First-principles data

a-SiO2 with a surface OH coverage of 4.1 per nm², reaction [C5H9O2]* + MoO2Cl2 → Cl* + [C5H9O2]MoO2Cl at a full inhibitor layer of pivalic acid (bound by tBuCOOH + OH* → C5H9O2* + H2O; 2.8 per nm²), 1.45 nm² cell, gas at 10 Pa by transition-state theory on HSE06-D3(BJ)//r²SCAN+rVV10 (remark: not checked against measurements; one patch of a glass that a learned potential made; the slab has a lower form; with estimated vibrations) → log10 of the net rate per site in s⁻¹ at 250 °C, for this reaction in the absence of competing ones -11.7, log10 of the net rate per site in s⁻¹ at 400 °C, for this reaction in the absence of competing ones -9.2, log10 of the net rate per site in s⁻¹ at 550 °C, for this reaction in the absence of competing ones -7.6
a-HfO2 with a surface OH coverage of 6.7 per nm², reaction O-H* + Ru(EtCp)2 → O-Ru(EtCp)* + EtCpH (Ru(EtCp)2 = bis(ethylcyclopentadienyl)ruthenium) at a full inhibitor layer of aniline (bound by aniline + OH* → C6H6N* + H2O; 4.2 per nm²), less one molecule per cell,, 1.19 nm² cell, gas at 10 Pa by transition-state theory on HSE06-D3(BJ)//r²SCAN+rVV10 (remark: not checked against measurements; no saddle was found; one patch of a glass that a learned potential made; the products lie above the transition state; with estimated vibrations) → log10 of the net rate per site in s⁻¹ at 150 °C, for this reaction in the absence of competing ones -15.3, log10 of the net rate per site in s⁻¹ at 250 °C, for this reaction in the absence of competing ones -12.1, log10 of the net rate per site in s⁻¹ at 350 °C, for this reaction in the absence of competing ones -10.3